First-principles data

HfWN2 (space group P-6m2, #187) / PET-OMAD-S (machine-learned potential) (remark: without LO-TO splitting) / top zone-centre optical mode 587 cm-1
PdPt5Ge3 (space group Amm2, #38) / MACE-MPA-0 (machine-learned potential) (remark: without LO-TO splitting) / top zone-centre optical mode 236 cm-1
In6Te3Se2S (space group Cm, #8) / PET-OMat-S+D3(BJ) (machine-learned potential) (remark: without LO-TO splitting) / top zone-centre optical mode 240 cm-1
WGeSi (space group I4mm, #107) / SevenNet-0 (machine-learned potential) (remark: without LO-TO splitting) / top zone-centre optical mode 275 cm-1